ordered Sn0.5Si0.5O2 in Cmmm, No. 65, (010) surface plane, 9.7-Å-thick slab / DFT-PBEsol / electron affinity 5.66 eV
Cs2SnCl2At2 in I4/mmm, (100) surface, 5.6 Å film / TM / electron affinity 2.39 eV